Task: estimate the ωB97M-V/SMD//B3LYP-D4 result for the first transition state in the aqueous cleavage of the Si-O bond of Si(CH3)(OH)2-OSiH3 (a cluster model of a low-k organosilicate) by F⁻ (no further explicit waters, etchant at 1 mol/L, associative path; at this point: Si-F forms).
Answer: Wiberg bond order (WBO) of the silicon–oxygen bond to the leaving group 0.64, IAO atomic charge at the Si centre 1.82 e, IAO charge q(O) of the leaving atom -1.03 e and WBI(Si–F, forming) 0.18

Task: estimate the ωB97M-V/SMD//B3LYP-D4 result for the third transition state in the aqueous cleavage of the Si-O bond of SiF3-OTi(OH)3 (a cluster model of a silicate of Ti) by F⁻ (3 further explicit waters, etchant at 1 mol/L, associative path; at this point: H transfer).
Answer: Wiberg bond order (WBO) of the silicon–oxygen bond to the leaving group 0.54, IAO atomic charge at the Si centre 1.96 e and IAO charge q(O) of the leaving atom -0.81 e